Calculated properties

Task: estimate the optB88-vdW result for a (001)-oriented slab of rhodium boride Rh$_{2}$B (approximately 8 Å thick, with Au on the outermost Rh sites).
Answer: work function φ 5.41 eV

Task: estimate the r²SCAN+rVV10 result for the (11-20) facet of rhombohedral NiGeO$_{3}$ (R-3, #148) (9.9 Å thick film).
Answer: VBM depth below vacuum 6.86 eV

Task: estimate the PET-OMat-S (machine-learned potential) result for Ga substituting for Pb in β-PbO2 (P42/mnm) (1 in 8).
Answer: substitutional energy -0.49 eV

Q: What does PET-OMAD-S (machine-learned potential) give for the (100) facet of tetragonal TaSi$_{2}$C$_{3}$ (I-4m2, #119) (9.5 Å thick film)?
A: The γ$_{surf}$ is 2.04 J/m².

Q: What does HSEsol give for the neutral V$_{Rh}$ defect in orthorhombic Ti$_{3}$Rh$_{2}$NiGaAl$_{2}$ (Amm2, #38) (calculated in a cell of 27 atoms)?
A: The density of states within about 0.4 eV of the Fermi energy is 0.349 states/eV per atom.

Task: estimate the SG4 result for Hf3PtAl3Ge2 (P31m).
Answer: density of states within about 0.4 eV of the Fermi energy 0.613 states/eV per atom

Q: What does GGA-PBEsol give for a (100)-oriented slab of Sc$_{2}$ZrIn intermetallic (film thickness ca. 13 Å, Miller indices {110} in the underlying tetragonal lattice, Li substitution at the outermost Sc positions)?
A: The density of states within about 0.2 eV of the Fermi energy is 1.423 states/eV per atom.

Task: estimate the rVV10 result for Mn substituting for S (site 1 of 3) in TiS3 (P21/m) (1 in 24) (remark: doubtful: the moment doesn't fit the electron count, so bands are partly filled on this k-mesh).
Answer: total spin moment per cell 3.113 μB and largest local magnetic moment (spin contribution) 3.244 μB

Task: estimate the r²SCAN+rVV10 result for an ultrathin sheet of rhombohedral calcium mercury iodide Ca$_{2}$HgI$_{4}$ (R-3m, #166) (number of layers: 2).
Answer: average electron effective mass 0.57 m₀

Task: estimate the HSE06 result for rhombohedral yttrium molybdenum oxide Y$_{6}$MoO$_{12}$ (R-3, #148).
Answer: calculated largest eigenvalue gap in the neighborhood of the Fermi level 3.843 eV and calculated HOMO-LUMO energy gap ΔE$_{HL}$ 3.843 eV

Q: What does r²SCAN give for a neutral Cd vacancy (site 3 of 4) in MgCd4S3Se2 (P1) (30-atom cell)?
A: The calculated largest eigenvalue gap in the neighborhood of the Fermi level is 1.383 eV and the calculated HOMO-LUMO energy gap ΔE$_{HL}$ is 0.000 eV.

Task: estimate the r²SCAN+rVV10+SOC result for the Sb$_{Bi}$ defect in hexagonal SrCuBi intermetallic (P-6m2, #187) (substitution level 1/8).
Answer: substitutional energy -0.64 eV

Q: What does HISS give for tetragonal magnesium yttrium telluride MgY$_{4}$Te$_{5}$ (I4/m, #87)?
A: The calculated bandgap energy is 0.00 eV.

Task: estimate the GGA-PBEsol result for the (010) surface of LaVOSe2 (C2/m) (5.8 Å film).
Answer: γ$_{surf}$ 0.91 J/m²

Task: estimate the MVS result for Sn substituting for Sb (site 2 of 3) in La2AuSb4 (P-4m2) (25% Sn).
Answer: density of states within about 0.4 eV of the Fermi energy 0.479 states/eV per atom

Task: estimate the GGA-PBEsol result for In4TeS3 (Pm).
Answer: K$_{0}$ 33 GPa

Q: What does r²SCAN+D3(BJ) give for the Ti$_{In}$ defect in orthorhombic BiInO$_{3}$ (bismuth indate) (Pnma, #62) (substitution level 1/8)?
A: The total spin moment per cell is 1 μB and the largest local magnetic moment (spin contribution) is 0.726 μB.

Q: What does r²SCAN give for the neutral V$_{Cu}$ defect in orthorhombic ZrCuGa intermetallic (Imm2, #44) (24-atom supercell, referenced to the pure elements)?
A: The formation enthalpy is 1.54 eV.

Task: estimate the r²SCAN+D3(BJ) result for an ultrathin sheet of hexagonal Co$_{2}$AsTe$_{2}$ (P6$_{3}$/mmc, #194) (number of layers: 3).
Answer: density of states within about 0.2 eV of the Fermi energy 0.453 states/eV per atom

Q: What does HSE06 give for a neutral Se vacancy in Zn3SSeTe (Imm2, No. 44) (30-atom simulation cell)?
A: The calculated largest eigenvalue gap in the neighborhood of the Fermi level is 2.155 eV and the calculated HOMO-LUMO energy gap ΔE$_{HL}$ is 2.155 eV.

Q: What does HSE06 give for tetragonal titanium gallium nitride Ti$_{6}$Ga$_{2}$N (P4/mmm, #123)?
A: The density of states within about 0.4 eV of the Fermi energy is 0.718 states/eV per atom.

Task: estimate the OFR2 result for Ba3W2O9 (R-3c) (remark: doubtful: it includes the strain energy of another functional's geometry).
Answer: ΔH$_{f}$ -2.77 eV atom⁻¹

Task: estimate the HSE06 result for the neutral F$_{i}$ defect in monoclinic magnesium zinc oxide MgZn$_{5}$O$_{6}$ (Pm, #6) (24-atom supercell, referenced to the pure elements) (remark: doubtful: it includes the strain energy of another functional's geometry).
Answer: formation enthalpy 1.02 eV

Q: What does OFR2 give for tetragonal KMgCl$_{3}$ (potassium magnesium trichloride) (P4/mbm, #127)?
A: The calculated largest eigenvalue gap in the neighborhood of the Fermi level is 4.733 eV and the calculated HOMO-LUMO energy gap ΔE$_{HL}$ is 4.733 eV.

Task: estimate the GGA-PBEsol result for the Cr$_{Mn}$ defect in cubic WMn$_{2}$ intermetallic (Fd-3m, #227) (substitution level 1/16).
Answer: density of states within about 0.4 eV of the Fermi energy 1.282 states/eV per atom

Q: What does GGA-PBEsol give for the neutral Ti$_{In}$ defect in cubic Ti$_{3}$In intermetallic (Pm-3m, #221) (calculated in a cell of 32 atoms)?
A: The density of states within about 0.4 eV of the Fermi energy is 1.318 states/eV per atom.

Task: estimate the GGA-PBEsol result for orthorhombic iron cobalt silicide FeCoSi (Pnma, #62).
Answer: ΔH$_{f}$ -0.46 eV atom⁻¹

Q: What does HSE06 give for the (110) facet of tetragonal Sn$_{2}$GeSi (I-42d, #122) (8.6 Å thick hydrogen-passivated film)?
A: The calculated direct gap E$_{g}$,dir is 1.705 eV.

Task: estimate the PBEsol+SOC result for tetragonal TiAgAl$_{2}$ intermetallic (I-4m2, #119).
Answer: θ$_{D}$^el 414.7 K

Task: estimate the AM05 result for monoclinic lead zirconium oxide PbZr$_{3}$O$_{7}$ (P2$_{1}$/m, #11) (remark: doubtful: it includes the strain energy of another functional's geometry).
Answer: ΔH$_{f}$ -3.03 eV atom⁻¹

Q: What does optB88-vdW give for the (010) facet of monoclinic CdZnSeTe (Cc, #9) (8.6 Å thick film)?
A: The calculated direct gap E$_{g}$,dir is 1.676 eV.

Task: estimate the PBEsol+DMFT result for MnZnCr4S8 (F-43m).
Answer: largest paramagnetic-state d-shell local moment at long times 4.694 μB and largest equal-time local magnetic moment of any d shell 4.729 μB